Calculated properties

* tetragonal InCu2Ni in P4/mmm, no. 123: vdW-DF-C09 volume per atom 13.2 A^3/atom
* cubic PbCo2Fe in Fm-3m, no. 225, on the lattice of FeCo2Ge: DFT (LDA) total magnetic moment per atom 1.02 Bohr magnetons per atom
* TiPtO4 in I41md: SevenNet-l3i5 (machine-learned potential) arithmetic mean of the Voigt and Reuss shear moduli 72.12 GPa, VRH-averaged elastic modulus E 195.4 GPa, C11 403.4 GPa, C12 44.43 GPa, C13 190.2 GPa, C33 406.0 GPa
* L12 Fe3Pt in Pm-3m, -1.5% biaxial strain in the (111) plane: DFT (LDA) (remark: doubtful) E_strained − E_unstrained 12.81 meV atom⁻¹, half-trace of the in-plane stress tensor (compression negative) -12.78 GPa
* full-Heusler AlFe2Nb in Fm-3m, no. 225, +2% biaxial strain in the (110) plane: LC-ωPBE computed minimum direct energy gap 5.350 eV, E_strained − E_unstrained 17.18 meV atom⁻¹, half-trace of the in-plane stress tensor (compression negative) 11.46 GPa
* trigonal BeTe in P-3m1, no. 164: DFT (LDA) volume per atom 22.0 A^3/atom
* orthorhombic Ga5NP3As in Imm2, no. 44: v2-sregTM computed minimum direct energy gap 0.730 eV
* cubic Hf2TaZr in Fm-3m, no. 225: SCAN+rVV10 formation energy from the elements 0.17 eV per atom
* Mg2Ir2P in P4/mbm: HSEsol computed energy band gap 0.00 eV
* monoclinic BiAlGaSb in Cc, no. 9: SOGGA volume per atom 30.0 A^3/atom
* Cs4AgAuPAs in Cm: r²SCAN+D4 (remark: doubtful) relative permittivity ε_r (electronic contribution, averaged over directions) 6.225, zero-frequency electronic refractive index (directional average) 2.495
* monoclinic Co2IrLa in C2/m, no. 12: vdW-DF-cx formation energy from the elements -0.12 eV per atom
* cubic SrKP in F-43m, no. 216: DFT-PBEsol ε(0) 9.9
* monoclinic MgCa3PSbI2 in Pm, no. 6: PET-MAD-S 1.6+D3(BJ) (machine-learned potential) (remark: without LO-TO splitting) highest-frequency Γ mode without LO–TO splitting 295 cm⁻¹
* tetragonal Ge3Si2C in I-4m2, no. 119, at 5 GPa: BEEF-vdW electronic density of states near the Fermi level (within about 0.2 eV) 0.030 states/eV per atom
* orthorhombic HgZnS2 in Pmn2_1, no. 31, +1.5% biaxial strain in the (001) plane, other dimensions held: DFT-PBEsol (remark: without LO-TO splitting) highest-frequency Γ mode without LO–TO splitting 309 cm⁻¹
* trigonal VBrCl in P3m1, no. 156: r²SCAN+D3(BJ) (remark: not the ground state; doubtful) directionally averaged hole effective mass (harmonic mean) 3.949 mₑ
* monoclinic InSb3STe5 in Pm, no. 6: rVV10 volume per atom 32.2 A^3/atom
* trigonal Sn3Hf2S10 in P-3m1, no. 164: MACE-MPA-0+D3(BJ) (machine-learned potential) volume per atom 21.9 A^3/atom
* tetragonal In3Ru in P4_2/mnm, no. 136: DFT (r2SCAN) wavenumber of the lowest-lying optical phonon at the Brillouin zone centre (negative if imaginary) 48.26 cm⁻¹
* rhombohedral Sn4TeSeS6 in R3m, no. 160: DFT-PBEsol transverse acoustic velocity v_T in polycrystalline form 2.172 km/s, Debye characteristic temperature from elastic data 246.4 K
* orthorhombic Al3As2Sb in Imm2, no. 44: hybrid DFT (HSE06) computed energy band gap 1.68 eV
* YInV2O8 in I-4: TASK directionally averaged hole effective mass (harmonic mean) 2.541 mₑ
* Ba2NiCuAs2 in P-6m2: PET-OMat-S (machine-learned potential) (remark: without LO-TO splitting) highest-frequency Γ mode without LO–TO splitting 190 cm⁻¹
* tetragonal AlScSi in I4/mmm, no. 139: DFT-PBEsol electronic density of states near the Fermi level (within about 0.2 eV) 0.423 states/eV per atom, arithmetic mean of the Voigt and Reuss shear moduli 55.71 GPa, VRH-averaged elastic modulus E 141.4 GPa, C11 172.1 GPa, C12 89.04 GPa, C13 39.56 GPa
* hexagonal NiLaAs in P6_3/mmc, no. 194: vdW-DF-cx (remark: without LO-TO splitting) highest-frequency Γ mode without LO–TO splitting 240 cm⁻¹
* monoclinic Mg2Ba3As4 in C2/m, no. 12, at 3 GPa: DFT (r2SCAN) computed energy band gap 0.00 eV
* TaNbMo4 in P-3m1: hybrid DFT (HSE06) computed energy band gap 0.00 eV
* NiSn2 in Fm-3m: MACE-MPA-0 (machine-learned potential) formation energy from the elements -0.17 eV per atom
* LaCu3 in R-3m: DFT (LDA) volume per atom 17.5 A^3/atom
* tetragonal Pt3YP in P4mm, no. 99, -3% biaxial strain in the (001) plane: PET-MAD-S 1.6 (machine-learned potential) wavenumber of the lowest-lying optical phonon at the Brillouin zone centre (negative if imaginary) 78.87 cm⁻¹
* orthorhombic Zn4MgSe4Te in Imm2, no. 44: DSH+SOC computed minimum direct energy gap 2.454 eV